Simulation summary

Within r2SCAN on HSE06 geometries, Cl incorporated on the O sublattice paired with Nb incorporated on the Zr sublattice (Cl_O–Nb_Zr) in monoclinic zirconia (P21/c) (charge +1, spin 1/2, on the O site with 3 Zr at a mean 2.09 Å, about C1 symmetry, nucleus: Cl with 1 Nb at 2.37 Å, 2 Zr at 2.45 to 2.62 Å and 3 O at 2.63 to 2.70 Å, part of the defect, 2.37 Å from the atom with the most spin) (remark: the isotropic part lacks core polarization; in a test radical the isotropic part was over 25% off the all-electron value) is found to have a ³⁵Cl isotropic hyperfine coupling constant of -3.12 MHz and a ³⁵Cl dipolar hyperfine constant T (A∥ = a_iso + 2T) of 1.50 MHz.